Computed values

formula & symmetry & theory & remark & enthalpy of mixing ΔH_mix with respect to pure Pm-3m silicon and Pm-3m bismuth [meV/atom] \\
\hline
BiSi3 & Im-3m & RPBE & doubtful: it includes the strain energy of another functional's geometry & 301.6 \\